Computed values

r²SCAN with HSE06 band edges run on MgGa4O7 [C2/c], Mn on Mg's site, in the growth that favours it most finished: formation energy in the 0 charge state with the Fermi level at the valence band maximum = 0.01 eV